| crystal | symmetry | functional | Eg^dir − Eg (DD-r2SCANH) [eV] |
|---|---|---|---|
| Pb2HfO6 | Pbcn, #60 | DD-r2SCANH with spin-orbit coupling | 0.05 |
| BaPbAlTaO6 | F-43m, #216 | DD-r2SCANH with spin-orbit coupling | 0.28 |